| crystal | case | functional | remark | result |
|---|---|---|---|---|
| SiGe (space group F-43m) doped with Al to 1.5×10²¹ cm⁻³ (6.25% substitution of Si) | chemically ordered alloy, ordered neutral dopants, lattice constants fixed at pristine r2SCAN values, dopant site symmetry -43m | r2SCAN | not checked against measurements | mean Al nearest-neighbour bond length 2.442 angstrom; magnitude of the Al off-centring from the lattice site 0.00 angstrom; mean bond distance between the atom to be replaced and its first neighbours in the perfect host crystal 2.402 angstrom |
| Al-doped Si₃Ge (P-4m2, 3.12% of Ge sites substituted, 3.8×10²⁰ cm⁻³) | chemically ordered alloy, ordered neutral dopants, lattice constants fixed at pristine r2SCAN values, dopant site symmetry -42m | r2SCAN | not checked against measurements | mean Al nearest-neighbour bond length 2.414 angstrom; magnitude of the Al off-centring from the lattice site 0.00 angstrom; mean bond distance between the atom to be replaced and its first neighbours in the perfect host crystal 2.396 angstrom |
| aluminum-doped SiGe (F-43m) with a dopant concentration of 7.3×10²⁰ atoms/cm³ (3.12% of the germanium replaced) | chemically ordered alloy, ordered neutral dopants, lattice constants fixed at pristine r2SCAN values, dopant site symmetry -43m | r2SCAN | not checked against measurements | mean Al nearest-neighbour bond length 2.418 angstrom; magnitude of the Al off-centring from the lattice site 0.00 angstrom; mean bond distance between the atom to be replaced and its first neighbours in the perfect host crystal 2.402 angstrom |
| In-site-doped In₂O₃ (Ia-3) with [Al]/([Al] + [In]) = 3.12% (9.5×10²⁰ cm⁻³) | periodic array of neutral dopants, site beside 6 O, at the undoped r2SCAN lattice, site symmetry -3 | r2SCAN | not checked against measurements; another form is close in energy, and other methods may prefer it | mean Al nearest-neighbour bond length 1.986 angstrom; magnitude of the Al off-centring from the lattice site 0.00 angstrom; mean bond distance between the atom to be replaced and its first neighbours in the perfect host crystal 2.183 angstrom; average relative lattice constant change expected on relaxing the supercell -0.387 %; linear lattice strain per unit dopant concentration -4.05 Å3; theoretical bandgap variation arising from impurity-induced lattice strain alone 0.066 eV |
| cubic SiC (3C, F-43m) with 3.7% of the silicon atoms replaced by aluminum (1.8×10²¹ cm⁻³) | ordered neutral dopants, r2SCAN lattice parameters of the pristine host, site symmetry -43m | r2SCAN | not checked against measurements | mean Al nearest-neighbour bond length 1.969 angstrom; magnitude of the Al off-centring from the lattice site 0.00 angstrom; mean bond distance between the atom to be replaced and its first neighbours in the perfect host crystal 1.887 angstrom |
| InGaZnO4 (R3m) with Al on 25% of the In sites (3.1×10²¹ cm⁻³) | crystal with Ga and Zn in separate layers, periodic array of neutral dopants, at the undoped r2SCAN lattice, site symmetry 3m | r2SCAN | not checked against measurements | mean Al nearest-neighbour bond length 2.006 angstrom; shortest bond length around Al 2.002 angstrom; maximum Al–ligand bond length 2.011 angstrom; magnitude of the Al off-centring from the lattice site 0.01 angstrom; mean bond distance between the atom to be replaced and its first neighbours in the perfect host crystal 2.188 angstrom |